Calculated properties

With r2SCAN meta-GGA, we obtain for Be4SiC3 (R-3m, No. 166) a formation energy of -0.04 eV atom⁻¹.